Calculated properties

Crystal, Space group, Case, Theory, Remark, Result
Al3PAsSb, Cm, +2.25% shear strain between [010] and [001], HSE06 hybrid DFT, -, lowest zone-center optical phonon frequency (negative if imaginary) 54.60 cm^-1
Ta2Co, I4/mcm, -2% biaxial strain in the (001) plane, EAM (force field), -, lowest zone-center optical phonon frequency (negative if imaginary) 61.03 cm^-1
NbSnS2Se2, P-3m1, -2.4% biaxial strain in the (0001) plane, rVV10, -, lowest zone-center optical phonon frequency (negative if imaginary) 29.08 cm^-1
CaYPt2, P4/mmm, -1.5% uniaxial strain along [001], PET-OMat-S (machine-learned potential), -, lowest zone-center optical phonon frequency (negative if imaginary) 68.83 cm^-1
iron disilicide (FeSi2), I4/mcm, -, HSE06 hybrid DFT, not the ground state, lowest zone-center optical phonon frequency (negative if imaginary) 226.0 cm^-1
InAl3P3Bi, P3m1, at 4.5 GPa, HSE06 hybrid DFT, -, lowest zone-center optical phonon frequency (negative if imaginary) 35.59 cm^-1
BaNiSn3, I4mm, +1% biaxial strain in the (001) plane, r2SCAN meta-GGA, -, lowest zone-center optical phonon frequency (negative if imaginary) 76.57 cm^-1
CaCdO2, P3121, on the lattice of SrCdO2, GGA-PBEsol, -, "lowest zone-center optical phonon frequency (negative if imaginary) 72.54 cm^-1; orientationally averaged electronic relative permittivity εr,∞ 4.542; static refractive index n(0) averaged over directions 2.131"
silicon(IV) fluoride (SiF4), I-43m, at 2 GPa, r2SCAN+D3(BJ), -, lowest zone-center optical phonon frequency (negative if imaginary) 162.8 cm^-1
TaNb3AsSb3, Pmm2, -, PET-OMat-S (machine-learned potential), -, lowest zone-center optical phonon frequency (negative if imaginary) 52.30 cm^-1
MgCdSeS, Pmm2, -2.25% biaxial strain in the (001) plane, GGA-PBEsol, -, lowest zone-center optical phonon frequency (negative if imaginary) 32.99 cm^-1
In2Ga3As4Sb, Cm, -, MACE-MPA-0 (machine-learned potential), -, lowest zone-center optical phonon frequency (negative if imaginary) 48.77 cm^-1